Calculated properties

[LDA] YPd₂Zn₄(100) surface (space group P4₂/mnm, No. 136), d_slab = 11.0 Å: E_vac − EF = 4.43 eV
[HSE] Mg2Ge2Sb3As (space group C2): energy of mixing ΔE_mix (reference states: MgGeAs₂ and MgGeSb₂, both in space group I-42d) = 9.869 meV per atom
[GGA-PBEsol] Co₃Pt₄Cu (space group P4/mmm, No. 123): volume per atom = 13.0 Å^3/atom
[r²SCAN] CaPdCuGa(11-20) surface (space group R3m, No. 160), d_slab = 17.1 Å: mean distance to the closest neighbouring atom = 2.588 Å, vertical distance between the film's topmost and bottommost nuclei = 14.93 Å, shortest interatomic distance = 2.455 Å
[HSE12s] ZrNbGa (space group I4/mmm), (100) surface, 7.6 Å film: N(E) within ~0.2 eV of EF = 0.794 states/eV per atom
[vdW-DF3-opt1] Sn₅Ge₇ (space group P-4m2, No. 115), gallium-on-germanium substitution (site 4 of 4), 1/14 substitution: substitutional energy = -0.03 eV
[MS1] GeP (space group R-3m), sheet, 1 layer: electron affinity (EA) = 4.26 eV
[GGA-PBEsol] CoCl3, neutral Cl vacancy in a sheet, 32-atom cell (remark: doubtful): electron affinity (EA) = 5.85 eV
[GGA-PBEsol] CaV₂O₅ (space group Pmmn, No. 59), sulfur-on-oxygen substitution (next to 1 V), 1/20 substitution (remark: not the ground state; doubtful): theoretical maximum gap around the Fermi energy = 0.981 eV
[HSE] RuCo₄Ni (space group Amm2, No. 38): theoretical band gap Eg = 0.00 eV
[PET-OMat-S (machine-learned potential)] Sc₆ZnSe₅ (space group C2/m, No. 12) (remark: without LO-TO splitting): maximum zone-center phonon frequency (no LO-TO splitting) = 226 cm-1
[PET-MAD-S 1.6 (machine-learned potential)] BaCa6 (space group R-3): B0 = 17 GPa
[MACE-MPA-0 (machine-learned potential)] ZrPd₂Zn₂ (space group P4/mbm, No. 127): formation enthalpy = -0.49 eV/atom
[HSE] KMoPO₅Cl (space group P4/nmm, No. 129): volume per atom = 17.2 Å^3/atom
[HSE] Bi3InTe6 (space group Cmc21): theoretical band gap Eg = 0.65 eV
[r²SCAN] VCoGe (space group F-43m, No. 216), phosphorus-on-germanium substitution, 1/8 substitution: total magnetic moment per cell = 0.969 μ_B, maximum spin magnetic moment on a single atom = 0.987 μ_B
[GGA-PBEsol] Au8Ag3In2 (space group Cmmm), (110) surface, 14.0 Å film (remark: doubtful): N(E) within ~0.2 eV of EF = 0.306 states/eV per atom
[r²SCAN] HfPd2In (space group P4/mmm): N(E) within ~0.4 eV of EF = 0.455 states/eV per atom
[MS0] Ga₂SSe₂ (space group Cm, No. 8), neutral sulfur vacancy, 30-atom host supercell, chemical potentials taken from the elemental phases (remark: doubtful: it includes the strain energy of another functional's geometry): ΔEf = 3.09 eV
[r²SCAN+D3(BJ)] BiSbOS₂ (space group Cmme, No. 67), selenium-on-sulfur substitution (4-fold site), 1/12 substitution: lattice parameter a = 5.512 Å, b = 5.538 Å, c = 13.67 Å, average of the 4 shortest interatomic distances from the doping site = 2.813 Å, relative change in volume per atom = 0.936 %
[BEEF-vdW] Ag₅Cu₄ (space group I4mm, No. 107), neutral silver vacancy (site 4 of 5), calculated in a cell of 36 atoms: N(E) within ~0.4 eV of EF = 0.292 states/eV per atom
[r²SCAN-L] TaSn4Se10 (space group P-3m1), Te substituting for Se (site 2 of 5), 1 in 30 (remark: doubtful: it includes the strain energy of another functional's geometry): substitutional energy = 0.58 eV
[B3PW91] InGa₃P₂As₂ (space group P3m1, No. 156), neutral arsenic vacancy (next to 4 Ga), calculated in a cell of 32 atoms: theoretical maximum gap around the Fermi energy = 0.388 eV, theoretical electronic gap between occupied and empty levels = 0.000 eV
[r²SCAN] ordered MoGe₀.₇₅Si₁.₂₅ (space group P4mm, No. 99), niobium-on-molybdenum substitution (site 4 of 4), 1/16 substitution: substitutional energy = -0.05 eV
[r²SCAN] La₂Pt₆Zn (space group P-3m1, No. 164): lattice parameter a = 5.674 Å, c = 6.144 Å, volumetric mass density = 14.68 g/cc, mean distance to the closest neighbouring atom = 2.658 Å, shortest interatomic distance = 2.562 Å
[HSE] HfZrTiPd₂Ni₂As₄ (space group Pm, No. 6) (remark: doubtful: it includes the strain energy of another functional's geometry): energy of mixing ΔE_mix (reference states: Zr₂TiPd₂Ni₂As₄ and Hf₂TiPd₂Ni₂As₄, both in space group Pm) = -0.160 meV per atom
[GGA-PBEsol] Hf₃C₂(11-20) surface (space group R-3m, No. 166), d_slab = 4.9 Å: E_vac − EF = 3.41 eV
[LDA] PdAgZn₂(110) surface (space group Fm-3m, No. 225), d_slab = 10.8 Å: E_vac − EF = 4.90 eV
[HISS] InBP₂ (space group R3m, No. 160): theoretical minimum direct band gap = 0.830 eV
[HSE] Ga₃AlNP₃ (space group Pmm2, No. 25): theoretical maximum gap around the Fermi energy = 1.502 eV, theoretical electronic gap between occupied and empty levels = 1.502 eV
[PET-MAD-S 1.6 (machine-learned potential)] TaPt₃Se₈ (space group P-3m1, No. 164), neutral platinum vacancy (site 1 of 2), 36-atom host supercell, chemical potentials taken from the elemental phases (remark: doubtful: it includes the strain energy of another functional's geometry): ΔEf = 3.78 eV
[rVV10] Hf₂Zr₂SSe₇ (space group P3m1, No. 156), neutral sulfur vacancy, 48-atom host supercell, chemical potentials taken from the elemental phases: ΔEf = 4.02 eV